Simulation summary

When GeSiO3 (space group Pm-3m) is calculated with r²SCAN, the strong-absorption onset (α = 10 μm⁻¹) is 3.787 eV, the reflectivity at 589 nm is 20.37 %, the real refractive index (589 nm) is 2.645, the 589 nm extinction coefficient is 0.000, the real refractive index (193 nm) is 2.014 and the 193 nm extinction coefficient is 1.786. We ran r²SCAN on AgCo4 (space group I4/m) (+3% biaxial strain in the (001) plane) and found that its magnetization M is 1.47 μ_B/atom.